DFT results

ωB97X-D3(BJ) run on gaseous SCl⁺, triplet, cation of: sulfur monochloride finished: ZPE correction = 0.045 eV, vibrational wavenumber in the harmonic approximation = 734 cm⁻¹